Calculated properties

Crystal, Space group, Case, experimental value, Theory, Remark, Result
GeO2, "C2221, no. 20", (001) plane strained biaxially by -2%, "unstrained GeO2 (amorphous, vitreous): density = 3.637 g/cm³ (298 K)", GGA-PBEsol, -, a 4.933 Å; unit-cell edge length b 8.845 Å; unit cell dimension c 8.697 Å; density 3.662 g/cm³; mean NN distance 1.738 Å; shortest O–neighbor distance in the first coordination shell 1.725 Å
In2ScYN4, "R-3m, no. 166", -, -, MACE-MPA-0 (machine-learned potential), -, volume per atom 13 Å^3/atom
CoPt2Fe, Pmmm, -, -, MACE-MPA-0 (machine-learned potential), -, lowest zone-centre optic mode frequency (negative when imaginary) 84.76 cm-1
SnZrO4, "Cmmm, no. 65", -, -, r²SCAN, -, hole eff. mass (directional harmonic avg.) 1.728 m₀
K4NaCl5, C2/m, -2% biaxial strain in the (001) plane, -, GGA-PBE, -, electron effective mass m* 0.44 m₀
ordered HgS0.5Se0.5, "P3m1, no. 156", -, -, GGA-PBE, doubtful, formation energy from the elements -0.2 eV per atom
SnZrSr2O6, "P4/mmm, no. 123", -, -, GGA-PBE, -, shear modulus (VRH average) 88.22 GPa; VRH Young's modulus 220.7 GPa; second-order elastic constant C11 291.3 GPa; second-order elastic constant C12 73.40 GPa; second-order elastic constant C13 75.70 GPa
Pt2Mn5Re, "Amm2, no. 38", -1.6% [001] uniaxial strain, -, MACE-MPA-0 (machine-learned potential), -, volume per atom 14 Å^3/atom